| Crystal | Case | Method | Highest Hirshfeld spin population on one C atom that bears no H | Hirshfeld spin on each F |
|---|---|---|---|---|
| gaseous CF3CF2CH3⁺ | doublet, cation of: 1,1,1,2,2-pentafluoropropane | ωB97X-D3(BJ) | 0.29 | 0.08 |